At the r2SCAN level, Br<sub>O</sub> in α-NbO<sub>2</sub> (space group I4<sub>1</sub>/a) (occupying 16f with 3 Nb neighbours at an average 2.04 Å) shows a d<sub>NN</sub>(Br–Nb) at q = +1 of 2.48 Å and an off-center displacement of Br (charge state +1) of 0.08 Å.